the InCuAuPt (100) surface (space group I-4m2) (8.0 Å slab) was studied in hybrid DFT (HSE06), where its vacuum work function equals 4.31 eV. Within BLYP+SOC, the MnSi2 (001) surface (space group I4/mmm) (11.0 Å slab) is found to have a vacuum work function of 4.20 eV. the InAuNi2 (100) surface (space group I-4m2) (5.7 Å slab) was studied in DFT (LDA), where its vacuum work function equals 4.62 eV. the Pt4BaSi4 (100) surface (space group I4/m) (16.9 Å slab) was studied in DFT (r2SCAN), where its vacuum work function equals 4.20 eV. Within hybrid DFT (HSE06), a (110) film of Ta5Mo4Co (about 9 Å thick, with Ru for the outermost Co) (remark: doubtful) is found to have a vacuum work function of 4.77 eV. Within DFT-PBEsol, the GaRu3Ti2 (101) surface (space group P4/mmm) (11.5 Å slab) is found to have a vacuum work function of 3.75 eV. the InAg2 (001) surface (space group Pnma) (13.2 Å slab) was studied in hybrid DFT (HSE06) (remark: doubtful), where its vacuum work function equals 4.12 eV. Within DFT-PBEsol, the Sn2GaAu2 (010) surface (space group Cmc21) (13.0 Å slab) is found to have a vacuum work function of 4.20 eV. I substituting for Te (site 3 of 6) in a sheet of SnSb3Te6 (1 in 12) was studied in DFT-PBEsol (remark: doubtful), where its vacuum work function equals 4.80 eV. the PdTa (110) surface (space group P4/nmm) (11.6 Å slab) was studied in DFT (r2SCAN), where its vacuum work function equals 4.58 eV. Within hybrid DFT (HSE06), a (10-10) film of Zr3CoNi2Al3 (about 12 Å thick (on the ordered crystal's own axes)) is found to have a vacuum work function of 3.72 eV. Within DFT-PBEsol, the Sn4Ir3 (10-11) surface (space group R-3m) (10.7 Å slab) is found to have a vacuum work function of 4.39 eV. the AuLa2Ge (110) surface (space group P4/mmm) (5.1 Å slab) was studied in r²SCAN+SOC, where its vacuum work function equals 3.02 eV. Within r²SCAN+rVV10, a sheet of InVCGe (space group R3m) (2 layers) (remark: doubtful) is found to have a vacuum work function of 3.97 eV. the Pd2Mo (100) surface (space group Cmcm) (12.3 Å slab) was studied in DFT (LDA), where its vacuum work function equals 5.23 eV. A slab cut parallel to the (110) plane of ZnYMgCa (around 10 angstroms thick, outermost calcium swapped out for lithium) was studied in vdW-DF3-opt1, where its vacuum work function equals 3.44 eV.